DFT results

Calculations on the LiBr (100) (Fm3̄m)/Si (100) (Fd3̄m) heterojunction, coincidence cell 2 with r2SCAN+rVV10 with HSE06 band edges yield a valence band offset (LiBr relative to Si) of -2.92 eV and a conduction band offset (LiBr relative to Si) of 2.10 eV.
With r2SCAN+rVV10 with HSE06 band edges, we obtain for the GaP (111)B (F4̄3m)/Ag₂ZnSiS₄ (010) (Pc) heterojunction a valence band offset (GaP relative to Ag₂ZnSiS₄) of 0.942 eV and a conduction band offset (GaP relative to Ag₂ZnSiS₄) of 0.174 eV.
Calculations on the NaF (100) (Fm3̄m)/Cu₃NbSe₄ (110) (P4̄3m) heterojunction with r2SCAN+rVV10 with HSE06 band edges yield a valence band offset (NaF relative to Cu₃NbSe₄) of -4.49 eV and a conduction band offset (NaF relative to Cu₃NbSe₄) of 2.20 eV.
With r2SCAN+rVV10 with HSE06 band edges, we obtain for I41/amd TiO2(112) on Cmm2 V2MoO8(010) a valence band offset (TiO₂ relative to V₂MoO₈) of -0.512 eV and a conduction band offset (TiO₂ relative to V₂MoO₈) of 1.13 eV.
With r2SCAN+rVV10 with HSE06 band edges, we obtain for the AlSb (110) (F4̄3m)/Ga₂Se₃ (010) (Cc) heterojunction a valence band offset (AlSb relative to Ga₂Se₃) of 0.631 eV and a conduction band offset (AlSb relative to Ga₂Se₃) of 0.129 eV.
Calculations on the K₂PtCl₄ (100) (P4/mmm)/Ge (111) (Fd3̄m) heterojunction with r2SCAN+rVV10 with HSE06 band edges yield a valence band offset (K₂PtCl₄ relative to Ge) of -1.34 eV and a conduction band offset (K₂PtCl₄ relative to Ge) of 1.06 eV.
With r2SCAN+rVV10 with HSE06 band edges, we obtain for the BeO (101̄0) (P6₃mc)/AlGaN₂ (010) (Pmc2₁) [wurtzite (10-10)] heterojunction a valence band offset (BeO relative to AlGaN₂) of -1.71 eV and a conduction band offset (BeO relative to AlGaN₂) of 3.50 eV.
With r2SCAN+rVV10 with HSE06 band edges, we obtain for P3221 SiO2(01-11) on Pmc21 ScAlN2(110) [wurtzite (10-10)] a valence band offset (SiO₂ relative to ScAlN₂) of -3.34 eV and a conduction band offset (SiO₂ relative to ScAlN₂) of 0.312 eV.
Calculations on the Ba₃In₂O₆ (001) (I4/mmm)/ZrO₂ (001) (P4₂/nmc) heterojunction with r2SCAN+rVV10 with HSE06 band edges yield a valence band offset (Ba₃In₂O₆ relative to ZrO₂) of 1.63 eV and a conduction band offset (Ba₃In₂O₆ relative to ZrO₂) of -1.95 eV.
With r2SCAN+rVV10 with HSE06 band edges, we obtain for P42/mnm MgF2(101) on Pmc21 InGaN2(110) [wurtzite (10-10)] a valence band offset (MgF₂ relative to InGaN₂) of -4.61 eV and a conduction band offset (MgF₂ relative to InGaN₂) of 3.43 eV.
Calculations on Fm-3m AgCl(100) on I41/a SrMoO4(001) with r2SCAN+rVV10 with HSE06 band edges yield a valence band offset (AgCl relative to SrMoO₄) of 1.91 eV and a conduction band offset (AgCl relative to SrMoO₄) of -0.913 eV.
With r2SCAN+rVV10 with HSE06 band edges, we obtain for the CuBSe₂ (110) (I4̄2d)/FeSi₂ (010) (Cmce) heterojunction a valence band offset (CuBSe₂ relative to FeSi₂) of -0.120 eV and a conduction band offset (CuBSe₂ relative to FeSi₂) of 0.602 eV.
Calculations on the NaBr (100) (Fm3̄m)/Al₂O₃ (100) (C2/m) heterojunction with r2SCAN+rVV10 with HSE06 band edges yield a valence band offset (NaBr relative to Al₂O₃) of 0.889 eV and a conduction band offset (NaBr relative to Al₂O₃) of -0.412 eV.
Calculations on the ZnSe (110) (F4̄3m)/ZrOS (110) (P2₁3) heterojunction with r2SCAN+rVV10 with HSE06 band edges yield a valence band offset (ZnSe relative to ZrOS) of 1.27 eV and a conduction band offset (ZnSe relative to ZrOS) of 0.130 eV.
Calculations on the Li₂ZrF₆ (101̄0) (P3̄1m)/MgF₂ (100) (P4₂/mnm) heterojunction with r2SCAN+rVV10 with HSE06 band edges yield a valence band offset (Li₂ZrF₆ relative to MgF₂) of -0.214 eV and a conduction band offset (Li₂ZrF₆ relative to MgF₂) of -0.862 eV.
Calculations on the NaBiO₃ (0001) (R3̄)/Nb₂O₅ (100) (C2/c) heterojunction with r2SCAN+rVV10 with HSE06 band edges yield a valence band offset (NaBiO₃ relative to Nb₂O₅) of 0.306 eV and a conduction band offset (NaBiO₃ relative to Nb₂O₅) of -1.17 eV.
Calculations on the SiO₂ (001) (I4̄2d)/RbCaF₃ (100) (Pm3̄m) heterojunction with r2SCAN+rVV10 with HSE06 band edges yield a valence band offset (SiO₂ relative to RbCaF₃) of -0.186 eV and a conduction band offset (SiO₂ relative to RbCaF₃) of -1.08 eV.
With r2SCAN+rVV10 with HSE06 band edges, we obtain for the PbS (100) (Fm3̄m)/CdS (101̄0) (P6₃mc) heterojunction, coincidence cell 3 a valence band offset (PbS relative to CdS) of 1.54 eV and a conduction band offset (PbS relative to CdS) of -0.210 eV.
Calculations on P63mc AlN(11-20) on C2/c Nb2O5(100) with r2SCAN+rVV10 with HSE06 band edges yield a valence band offset (AlN relative to Nb₂O₅) of 0.665 eV and a conduction band offset (AlN relative to Nb₂O₅) of 2.20 eV.
With r2SCAN+rVV10 with HSE06 band edges, we obtain for Fm-3m MgS(100) on Pmc21 AlInN2(010) [wurtzite (10-10)] a valence band offset (MgS relative to AlInN₂) of 0.0607 eV and a conduction band offset (MgS relative to AlInN₂) of 1.38 eV.
Calculations on the AlSb (110) (F4̄3m)/ZnSe (100) (F4̄3m) heterojunction with r2SCAN+rVV10 with HSE06 band edges yield a valence band offset (AlSb relative to ZnSe) of 1.06 eV and a conduction band offset (AlSb relative to ZnSe) of 0.277 eV.
With r2SCAN+rVV10 with HSE06 band edges, we obtain for the CaMoO₄ (001) (I4₁/a)/ZnGeN₂ (010) (Pna2₁) heterojunction a valence band offset (CaMoO₄ relative to ZnGeN₂) of -1.77 eV and a conduction band offset (CaMoO₄ relative to ZnGeN₂) of -0.218 eV.
With r2SCAN+rVV10 with HSE06 band edges, we obtain for the SrF₂ (110) (Fm3̄m)/KPrS₂ (101̄4) (R3̄m) heterojunction, coincidence cell 2 (remark: 4f levels left out) a valence band offset (SrF₂ relative to KPrS₂) of -4.21 eV and a conduction band offset (SrF₂ relative to KPrS₂) of 1.79 eV.
Calculations on the CdF₂ (111) (Fm3̄m)/ZnS (111)A (F4̄3m) heterojunction, coincidence cell 2 with r2SCAN+rVV10 with HSE06 band edges yield a valence band offset (CdF₂ relative to ZnS) of -3.61 eV and a conduction band offset (CdF₂ relative to ZnS) of -1.79 eV.